First-principles data

Crystal  Space group  Case  Theory  Remark  Result
CuCa$_3$N$_2$O(110) surface  P4/mmm, tetragonal  9.8 Å film  BEEF-vdW  -  density of states within about 0.2 eV of the Fermi level 0.615 states/eV per atom
Nb$_4$Ta$_3$(110) surface  I4/mmm, tetragonal  9.3 Å film  HSE06 hybrid DFT  -  density of states within about 0.2 eV of the Fermi level 1.035 states/eV per atom
Ga$_4$La$_9$(101) surface  I4/m, tetragonal  4.7 Å film  r2SCAN meta-GGA  -  density of states within about 0.2 eV of the Fermi level 1.542 states/eV per atom
Zn$_3$Au$_3$Ti(10-11) surface  R-3, rhombohedral  11.0 Å film  DFT-LDA  -  density of states within about 0.2 eV of the Fermi level 0.517 states/eV per atom; largest spin moment on one atom 0.001 μB
Sn$_5$AuP$_4$(110) surface  I4/mmm, tetragonal  11.1 Å film  HISS  -  density of states within about 0.2 eV of the Fermi level 0.321 states/eV per atom
TaMo  I4/mmm  (110) surface, 4.8 Å film  GGA-PBEsol  -  density of states within about 0.2 eV of the Fermi level 1.103 states/eV per atom
Zn$_5$Cu$_4$Ba$_2$(001) surface  C2/m, monoclinic  18.7 Å film  BLYP  -  density of states within about 0.2 eV of the Fermi level 0.476 states/eV per atom
Ga$_3$MnCa$_3$Ge$_2$(10-10) surface  P-62m, hexagonal  6.0 Å film  r2SCAN meta-GGA  -  density of states within about 0.2 eV of the Fermi level 0.624 states/eV per atom; spin polarisation near the Fermi level 15.65 %; largest spin moment on one atom 4.144 μB
ordered Sr$_{0.25}$Ca$_{0.75}$Cu  P3m1, trigonal  -  r2SCAN meta-GGA  -  density of states within about 0.2 eV of the Fermi level 0.519 states/eV per atom
VMgN$_2$  R-3m, rhombohedral  -  r²SCAN+D3(BJ)-ATM  -  density of states within about 0.2 eV of the Fermi level 0.216 states/eV per atom; mean Fermi velocity 2.093 10⁵ m/s; spin polarisation near the Fermi level 71.68 %; largest spin moment on one atom 0.893 μB
Sc5RhPd4  P4/mmm  (110) surface, 9.2 Å film  GGA-PBEsol  doubtful: the average over energy may be far from the value at the Fermi level itself, and can even change the other way  density of states within about 0.2 eV of the Fermi level 0.564 states/eV per atom
PdIr$_2$Fe(11-20) surface  R-3m, rhombohedral  8.1 Å film  GGA-PBEsol  -  density of states within about 0.2 eV of the Fermi level 1.215 states/eV per atom; spin polarisation near the Fermi level 2.88 %; largest spin moment on one atom 2.829 μB
GaCu$_2$Pt$_5$(100) surface  Pbam, orthorhombic  10.7 Å film  HSE06 hybrid DFT  -  density of states within about 0.2 eV of the Fermi level 0.471 states/eV per atom
WNb(001) surface  P4/nmm, tetragonal  19.4 Å film  HSE06 hybrid DFT  -  density of states within about 0.2 eV of the Fermi level 0.693 states/eV per atom
ReMoS$_3$Se  P2/m, monoclinic  2D form, 3 layers  rVV10  -  density of states within about 0.2 eV of the Fermi level 0.518 states/eV per atom
Cr$_3$W$_2$V  P4/mmm, tetragonal  -  vdW-DF-cx  -  density of states within about 0.2 eV of the Fermi level 0.591 states/eV per atom
FePtPdNi  I-4m2  -  HSE06 hybrid DFT  -  density of states within about 0.2 eV of the Fermi level 0.297 states/eV per atom; spin polarisation near the Fermi level -43.49 %; largest spin moment on one atom 3.641 μB
ordered Ta$_{1.5}$Nb$_{0.5}$Mo(110) surface  P4/mmm, tetragonal  6.8 Å film  r2SCAN meta-GGA  doubtful  density of states within about 0.2 eV of the Fermi level 0.989 states/eV per atom
Cr$_2$W$_3$(101) surface  P4/mmm, tetragonal  11.9 Å film  GGA-PBEsol  -  density of states within about 0.2 eV of the Fermi level 0.794 states/eV per atom; spin polarisation near the Fermi level 1.05 %; largest spin moment on one atom 2.080 μB
TiCo2Al  -  (100) film, about 9 Å thick (on the ordered crystal's own axes), with Ga for the outermost Al  r2SCAN meta-GGA  doubtful: the cells may be in different spin or electronic states, so their differences needn't come from the stated change  density of states within about 0.2 eV of the Fermi level 0.551 states/eV per atom
Pd$_2$SrGe$_2$  I4/mmm, tetragonal  -  r2SCAN meta-GGA  -  density of states within about 0.2 eV of the Fermi level 0.523 states/eV per atom
Ir4Ni5  I4/mmm  -  r²SCAN+rVV10  -  density of states within about 0.2 eV of the Fermi level 1.451 states/eV per atom
Zr$_3$Fe$_2$Si$_4$(010) surface  C2/m, monoclinic  3.9 Å film  GGA-PBEsol  -  density of states within about 0.2 eV of the Fermi level 0.799 states/eV per atom
VNbB(100) surface  I4/mmm, tetragonal  4.9 Å film  GGA-PBEsol  -  density of states within about 0.2 eV of the Fermi level 1.053 states/eV per atom